Formula & Symmetry & Functional & Saturation magnetization [T] & Spin polarisation at the Fermi level [%] \\
\hline
trigonal Ba$_6$IrAg & P$\bar{3}$1c & r2SCAN & 0.016 & -7 \\
triclinic Ni$_5$Pd$_4$Cu$_2$ & P$\bar{1}$ & r2SCAN & 0.40 & -67 \\
monoclinic WNiPd$_4$ & C2/c & r2SCAN & 0.068 & -16 \\
rhombohedral TaNb$_6$Ni$_6$ & R$\bar{3}$m & r2SCAN & 0.089 & -12 \\